DFT results

According to r²SCAN molecular dynamics, the recoil ejection of WCl2 from the surface of Cl/W(110) at a coverage of 7.1 atoms/nm² (outward-normal kick to the whole WCl2 group incl. shared ligands, 10 W-W and 4 Cl-W bonds to the surface, W 1.93 Å below the highest atom, 0.85 nm² cell, 0 K, single trajectory at 11.87 eV recoil) has a normal kinetic energy of WCl2 at 17.2 fs of 10.29 eV, a normal kinetic energy of WCl2 at 36.1 fs of 8.09 eV, a normal kinetic energy of WCl2 at 60.17 fs of 5.81 eV, a normal kinetic energy of WCl2 at 84.88 fs of 4.36 eV, a normal kinetic energy of WCl2 at 114.19 fs of 2.88 eV and a normal kinetic energy of WCl2 at 154.38 fs of 1.56 eV.